Mn2ZnS3 in C2/m, No. 12, C2/m order; DFT-r2SCAN (remark: not the ground state); net magnetization 1.66 μB/atom
α-manganese sulfide in Fm-3m, No. 225; SCAN (remark: not the ground state); net magnetization 2.45 μB/atom
L12 AgPt3 in Pm-3m, No. 221; PET-OMAD-S (machine-learned potential); formation energy 0.03 eV atom⁻¹
InCuS in Cmme; PET-MAD-S 1.6 (machine-learned potential) (remark: doubtful: it relaxed to a cell whose proportions differ from the given one's by over 8%); formation energy -0.11 eV atom⁻¹
CuW in P4/mmm, No. 123; DFT-r2SCAN; volume per atom 13.7 Å³/atom
Cu4InGa3O8 in P-3m1; DFT (LDA); calculated Eg^dir 1.209 eV
ZnTe in P63mc, +1% uniaxial strain along [0001]; Stillinger-Weber (force field); energy relative to the unstrained structure 0.534 meV/atom; uniaxial stress (tension positive) 0.615 GPa
Cd2ZnS2Se in P3m1, No. 156, +2.25% shear strain between [0001] and [1-100]; DFT-PBE; energy relative to the unstrained structure 0.673 meV/atom; shear stress τ 0.379 GPa